Simulation summary

Calculations on Ta4AlC2 [Cmcm] with r2SCAN meta-GGA yield an E_f of -0.53 eV per atom.
With r2SCAN+rVV10, we obtain for Rb2PoBr2Cl4 [I4/m, tetragonal] an E_f of -1.51 eV per atom.
With r2SCAN meta-GGA, we obtain for Na5AmO4 [Immm, orthorhombic] an E_f of -1.81 eV per atom.
With r2SCAN+rVV10, we obtain for C8H16N2O4 [P2_1/c, monoclinic] an E_f of -0.27 eV per atom.
With r2SCAN meta-GGA, we obtain for Mg3In4Sn4 [C2/m, monoclinic] an E_f of -0.03 eV per atom.
Calculations on KNpB12 [Fm-3m, cubic] with r2SCAN meta-GGA yield an E_f of -0.36 eV per atom.
Calculations on Ta3W2Ru [P4/mmm, tetragonal] with r2SCAN meta-GGA yield an E_f of -0.25 eV per atom.
Calculations on AgMgIn2Te4 [Fmm2] with r2SCAN+rVV10 yield an E_f of -0.44 eV per atom.